First-principles data

At the r2SCAN on HSE06 geometries level, the N-N pair (N_O–N_O) in A-type La₂O₃ (charge +1, spin 1/2, on the O site with 6 La at a mean 2.73 Å and the O site with 4 La at a mean 2.39 Å, about Cs symmetry, nucleus: La with 2 N at 2.34 to 2.70 Å and 5 O at 2.35 to 3.01 Å, 2.7 Å from the atom with the most spin, mean of 2 alike) (remark: this charge is never the stable one; the isotropic part lacks core polarization) shows a ¹³⁹La Fermi contact hyperfine coupling of 1.12 MHz and an anisotropic ¹³⁹La hyperfine coupling constant b (A∥ = a + 2b) of 5.11 MHz. According to DD-PBE0 on HSE06 geometries, the C-La pair (C_O–La_Hf) in monoclinic HfO₂ [No. 14] (charge -2, spin 1/2, on the O site with 4 Hf at a mean 2.20 Å, about C1 symmetry, nucleus: La with 6 O at 2.25 to 2.46 Å and 1 C at 2.37 Å, part of the defect, 2.37 Å from the atom with the most spin) (remark: the isotropic part lacks core polarization) has a ¹³⁹La Fermi contact hyperfine coupling of 324 MHz and an anisotropic ¹³⁹La hyperfine coupling constant b (A∥ = a + 2b) of 72.0 MHz. According to r2SCAN on HSE06 geometries, La on Al's site next to La on Al's site in α-Al2O3 [R-3c] (charge -1, spin 1/2, about C1 symmetry, nucleus: La with 9 O at 2.17 to 3.02 Å, part of the defect, 3.29 Å from the atom with the most spin) (remark: hardly checked against measurements for such a metal; the orbital term is left out, and may be large; the isotropic part lacks core polarization) has a ¹³⁹La Fermi contact hyperfine coupling of 304 MHz and an anisotropic ¹³⁹La hyperfine coupling constant b (A∥ = a + 2b) of 29.7 MHz. According to PBEsol on HSE06 geometries, La on Hf's site next to interstitial H in HfZrO4 [Pc] (polar orthorhombic phase, Hf and Zr in alternate (001) planes, charge -1, spin 1/2, about C1 symmetry, nucleus: La with 8 O at 2.23 to 2.96 Å and 1 H at 2.46 Å, part of the defect, 3.43 Å from the atom with the most spin) (remark: hardly checked against measurements for such a metal; this charge is never the stable one; the isotropic part lacks core polarization) has a ¹³⁹La Fermi contact hyperfine coupling of -3.28 MHz and an anisotropic ¹³⁹La hyperfine coupling constant b (A∥ = a + 2b) of 5.44 MHz.